Q: What does SevenNet-l3i5 (machine-learned potential) give for rhombohedral GdGaO3 (gadolinium orthogallate) (R3c, no. 161)?
A: The elastic constant C44 is 57.51 GPa.

Q: What does PET-MAD-S 1.6 (machine-learned potential) give for rhombohedral Li1 S2 Y1 (R-3m, no. 166)?
A: The elastic constant C44 is 22.11 GPa, the Poisson's ratio (Hill) is 0.238, the polycrystalline longitudinal sound velocity is 5.348 km s⁻¹, the shear sound speed (polycrystalline) is 3.135 km s⁻¹ and the Debye temperature from elastic constants is 378.6 K.

Task: estimate the PBE result for trigonal Pb2 S1 Se1 (P3m1, no. 156).
Answer: elastic constant C44 11.59 GPa

Task: estimate the SevenNet-l3i5 (machine-learned potential) result for trigonal Cd2 Mg1 S4 Zn1 (P3m1, no. 156).
Answer: elastic constant C44 15.33 GPa, Poisson's ratio (Hill) 0.356, polycrystalline longitudinal sound velocity 4.551 km s⁻¹, shear sound speed (polycrystalline) 2.153 km s⁻¹ and Debye temperature from elastic constants 250.4 K

Q: What does PET-OMat-S (machine-learned potential) give for Bh CoPt?
A: The elastic constant C44 is 76.46 GPa.

Q: What does MACE-MPA-0 (machine-learned potential) give for Cu2ScGaO4 (P-3m1)?
A: The elastic constant C44 is 25.55 GPa, the Poisson's ratio (Hill) is 0.344, the polycrystalline longitudinal sound velocity is 6.119 km s⁻¹, the shear sound speed (polycrystalline) is 2.984 km s⁻¹ and the Debye temperature from elastic constants is 430.9 K.

Task: estimate the PET-OMat-S (machine-learned potential) result for trigonal C3 Ge1 Si3 Sn1 (P3m1, no. 156).
Answer: elastic constant C44 76.21 GPa

Task: estimate the PET-OMAD-S (machine-learned potential) result for tetragonal Al4 Pt1 Zn1 (I422, no. 97).
Answer: elastic constant C44 22.61 GPa

Q: What does SevenNet-0 (machine-learned potential) give for tetragonal Ba3 F2 O5 Y2 (I4/mmm, no. 139)?
A: The elastic constant C44 is 28.71 GPa, the Poisson's ratio (Hill) is 0.309, the polycrystalline longitudinal sound velocity is 5.082 km s⁻¹, the shear sound speed (polycrystalline) is 2.670 km s⁻¹ and the Debye temperature from elastic constants is 334.4 K.

Q: What does SevenNet-l3i5 (machine-learned potential) give for tetragonal Au1 C2 Ga1 Mn6 (P4/mmm, no. 123)?
A: The elastic constant C44 is 4.61 GPa.

Q: What does PW91 give for Nb (Im-3m)?
A: The elastic constant C44 is 11.93 GPa.
Experiment gives it a C44 of 28.7 GPa (bcc, 298 K).

Task: estimate the rev-vdW-DF2 result for scacchite (manganese dichloride) (constrained to the CdCl2 lattice).
Answer: elastic constant C44 4.20 GPa, maximum site-projected spin moment 4.467 μB and Poisson's ratio (Hill) 0.224